DD-RSH-CAM with spin-orbit coupling predicts that Ag2BrCl3 (R-3m) has a calculated excess of the least direct gap over the band gap by DD-RSH-CAM of 0.17 eV. DD-RSH-CAM gives K₂P₃ (No. 70) a calculated excess of the least direct gap over the band gap by DD-RSH-CAM of 0.00 eV. DD-RSH-CAM with spin-orbit coupling gives InAlSnCl₆ (No. 33) a calculated excess of the least direct gap over the band gap by DD-RSH-CAM of 0.01 eV. DD-RSH-CAM with spin-orbit coupling gives Cs2AgBiBr6 (Fm-3m) a calculated excess of the least direct gap over the band gap by DD-RSH-CAM of 0.64 eV. DD-RSH-CAM with spin-orbit coupling gives Ca2CuZn2P3 (P63/mmc) a calculated excess of the least direct gap over the band gap by DD-RSH-CAM of 0.48 eV. DD-RSH-CAM with spin-orbit coupling predicts that TlInBrCl (No. 11) has a calculated excess of the least direct gap over the band gap by DD-RSH-CAM of 0.17 eV. DD-RSH-CAM with spin-orbit coupling predicts that KTl₃Cl₄ (No. 123) has a calculated excess of the least direct gap over the band gap by DD-RSH-CAM of 0.30 eV. DD-RSH-CAM predicts that antifluorite disodium oxide has a calculated excess of the least direct gap over the band gap by DD-RSH-CAM of 0.00 eV. DD-RSH-CAM with spin-orbit coupling gives ordered Sn₀.₂₅Si₀.₇₅S₂ (No. 1) a calculated excess of the least direct gap over the band gap by DD-RSH-CAM of 0.06 eV. DD-RSH-CAM with spin-orbit coupling gives KBiGeS4 (P21/c) a calculated excess of the least direct gap over the band gap by DD-RSH-CAM of 0.18 eV. DD-RSH-CAM with spin-orbit coupling predicts that LaBiO₂Te (No. 63) has a calculated excess of the least direct gap over the band gap by DD-RSH-CAM of 0.21 eV. DD-RSH-CAM with spin-orbit coupling predicts that InSiSe₃ (No. 148) has a calculated excess of the least direct gap over the band gap by DD-RSH-CAM of 0.34 eV. DD-RSH-CAM with spin-orbit coupling predicts that BaPbBr4 (Pmn21) has a calculated excess of the least direct gap over the band gap by DD-RSH-CAM of 0.08 eV. DD-RSH-CAM with spin-orbit coupling gives ordered Sn₀.₅Ge₀.₅Se (No. 26) a calculated excess of the least direct gap over the band gap by DD-RSH-CAM of 0.32 eV. DD-RSH-CAM with spin-orbit coupling gives ZnInPS (No. 24) a calculated excess of the least direct gap over the band gap by DD-RSH-CAM of 0.00 eV. DD-RSH-CAM with spin-orbit coupling gives Cs₂KBiBr₆ (No. 87) a calculated excess of the least direct gap over the band gap by DD-RSH-CAM of 0.00 eV. DD-RSH-CAM with spin-orbit coupling predicts that NaTl2LuF6 (I4/m) has a calculated excess of the least direct gap over the band gap by DD-RSH-CAM of 0.00 eV. DD-RSH-CAM with spin-orbit coupling predicts that RbSnBr3 (Pnma) has a calculated excess of the least direct gap over the band gap by DD-RSH-CAM of 0.00 eV. DD-RSH-CAM gives Li(NH3)Cl (Cmc21) a calculated excess of the least direct gap over the band gap by DD-RSH-CAM of 0.00 eV. DD-RSH-CAM with spin-orbit coupling predicts that Tl₂SiCl₆ (No. 186) has a calculated excess of the least direct gap over the band gap by DD-RSH-CAM of 0.57 eV. DD-RSH-CAM with spin-orbit coupling gives KBaNbO₄ (No. 12) a calculated excess of the least direct gap over the band gap by DD-RSH-CAM of 0.08 eV. DD-RSH-CAM with spin-orbit coupling predicts that Ruddlesden–Popper Cs₂SnI₂Cl₂ has a calculated excess of the least direct gap over the band gap by DD-RSH-CAM of 0.00 eV. DD-RSH-CAM with spin-orbit coupling gives cubic antiperovskite Sr₃SbN a calculated excess of the least direct gap over the band gap by DD-RSH-CAM of 0.00 eV. DD-RSH-CAM with spin-orbit coupling gives NaCaY₂F₉ (No. 173) a calculated excess of the least direct gap over the band gap by DD-RSH-CAM of 0.01 eV. DD-RSH-CAM with spin-orbit coupling predicts that RbK2As7 (P-1) has a calculated excess of the least direct gap over the band gap by DD-RSH-CAM of 0.00 eV. DD-RSH-CAM with spin-orbit coupling gives NaLiTe (No. 186) a calculated excess of the least direct gap over the band gap by DD-RSH-CAM of 0.00 eV. DD-RSH-CAM with spin-orbit coupling gives Rb2O2 (Immm) a calculated excess of the least direct gap over the band gap by DD-RSH-CAM of 0.07 eV. DD-RSH-CAM with spin-orbit coupling gives Rb₂Be₃(CN₂)₄ (No. 5) a calculated excess of the least direct gap over the band gap by DD-RSH-CAM of 0.32 eV. DD-RSH-CAM with spin-orbit coupling gives InSbSe₃ (No. 62) a calculated excess of the least direct gap over the band gap by DD-RSH-CAM of 0.15 eV. DD-RSH-CAM with spin-orbit coupling predicts that Ba₂ZrSnO₆ (No. 225) has a calculated excess of the least direct gap over the band gap by DD-RSH-CAM of 0.00 eV. DD-RSH-CAM with spin-orbit coupling predicts that stibnite Sb2S3 (Pnma) has a calculated excess of the least direct gap over the band gap by DD-RSH-CAM of 0.08 eV. DD-RSH-CAM predicts that CaTiO3 (R-3) has a calculated excess of the least direct gap over the band gap by DD-RSH-CAM of 0.01 eV.